- BaLaPd2Ga2 (No. 164): PBEsol E_f -0.69 eV/atom
- HfTi2Sb (No. 63): MS1 (remark: doubtful: it includes the strain energy of another functional's geometry) E_f -0.44 eV/atom
- Cs2KRbTe4Se2 (No. 8): r2SCAN E_f -0.87 eV/atom
- CdSn5Te2S4 (No. 12): r2SCAN E_f -0.35 eV/atom
- M-type GdTaO4 (C2/c): MACE-MPA-0 (machine-learned potential) E_f -3.41 eV/atom
- CaLaIrCu (Amm2): PET-OMat-S (machine-learned potential) E_f -0.43 eV/atom
- GaAl3PSb3 (No. 160): r2SCAN E_f -0.28 eV/atom
- CdZn4Te5 (No. 8): SCAN+rVV10 (remark: doubtful: it includes the strain energy of another functional's geometry) E_f -0.44 eV/atom